Crystal, Space group, Theory, Bulk modulus [GPa], lab value
rocksalt InTe, -, MACE-MPA-0 (machine-learned potential), 36, bulk modulus = 69.7 GPa (6-coordinate)
ordered SnSe1.75S0.25, No. 160, DFT-PBE, 31, -
ZnBe3S2Te2, No. 160, PET-OMat-S+D3(BJ) (machine-learned potential), 72, -
Al2GaN3, No. 36, MACE-MPA-0 (machine-learned potential), 175, -
MgZnIn4O8, F-43m, SevenNet-0 (machine-learned potential), 131, -
ordered In0.6Ga0.4P0.6As0.4, No. 44, SevenNet-0 (machine-learned potential), 56, -
Si7Ge, P-43m, DFT-PBE, 85, -
TiSiO4, No. 109, MACE-MPA-0+D3(BJ) (machine-learned potential), 258, -